Calculated properties

r²SCAN+rVV10 run on dimerized Si(100)-(2×1) surface saturated with one H atom per dimer atom, reaction Si-H* + MoO2Cl2 → Si-MoO2Cl* + HCl (with one of its O inserted into a bond of the surface), 1.18 nm² cell (remark: this method missed its lab check on barriers; a lower, reacted state exists; a spin crossing wasn't calculated; a structure isn't fully relaxed; other bonds change too; the saddle may be that of another motion) finished: activation energy from the adsorbed state = 1.09 eV
HSE06-D3(BJ)//r²SCAN+rVV10 with a CCSD(T) cluster correction run on a-SiO₂ surface at a coverage of 4.1 F nm⁻², etch step (*O)2SiF2 + HCl(g) → (*O)SiClF2 + *OH (HCl breaking the Si-O back bond), at the Si that starts bonded to F at 1.56, F at 1.58, O at 1.60 and O at 1.61 Å, whose 1.61 Å bond breaks, 1.45 nm² cell (remark: r2SCAN+rVV10 missed its lab check on barriers; one patch of a glass that a learned potential made; one site of one small amorphous model; the surface is metastable, as it has a lower form) finished: activation barrier relative to the adsorbed reactants = 1.75 eV, E(TS) − E(separated reactants) = 1.45 eV, backward barrier = 1.15 eV, overall energy barrier (largest rise from any state to a later one) = 1.75 eV